Calculations on a surface Ta atom (bonded to H and 10 Ta, and to C of the adsorbate; level with the adsorbate-free surface's top heavy atom; one of 3 alike) beside reacted GaMe3 (split into CH3Ga (on Ta) and 2 × CH3 (on Ta)) on bare Ta(110) (coverage 0.81 per nm²) with r2SCAN+rVV10 (remark: other products may be lower) yield a bond length Ta-H of 2.30 Å, a shortest bond length Ta-Ta of 2.78 Å, a longest bond length Ta-Ta of 3.28 Å and a bond length Ta-C (to the adsorbate) of 2.42 Å.